Computed values

crystal & symmetry & theory & bulk modulus B [GPa] \\
\hline
tetragonal MoRuAl & I4mm & DFT (PBEsol) & 232 \\
cubic Mg4SeO3 & Pm-3m & vdW-DF2 & 100 \\
rhombohedral Co2Cu5 & R-3m & DFT (PBEsol) & 186 \\
trigonal BaBeAsH & P3m1 & DFT (PBEsol) & 59 \\
BaPdGeSi2 & I4mm & DFT (PBEsol) & 85 \\
rhombohedral KRb3CdP2 & R3m & DFT (r2SCAN) & 16 \\
MgCdSSe & Pm & DFT (PBEsol) & 54 \\
trigonal Ca2TeCl2 & P-3m1 & DFT (PBEsol) & 38 \\
Sr3Cu2In4 & C2/m & PET-MAD-S 1.6 (machine-learned potential) & 39 \\
tetragonal Rb2NiCl5 & I4mm & DFT (r2SCAN) & 15 \\
hexagonal In3BN4 & P63mc & GFN1-xTB (tight binding) & 106 \\
rhombohedral Ir3NiB3 & R-3 & DFT (PBEsol) & 269 \\